DFT results

According to r²SCAN, a Zn atom (bonded to 3 O; to 4 O without the defect; 1.87 Å from the defect) at an O vacancy (charge 0; the missing O was bonded to 1 Ga and 2 Zn; nearest metals Ga at 1.5 Å, Zn at 1.7 Å, Zn at 1.9 Å, Ga at 2.7 Å and Ga at 2.7 Å) in amorphous InGaZnO4 quenched at 270 K/ps (remark: such values missed their lab check; a learned potential made the glass; includes a lasting rearrangement of the glass) has a quadrupole coupling C_Q of ⁶⁷Zn of 27.5 MHz and a field-gradient asymmetry η of 0.39.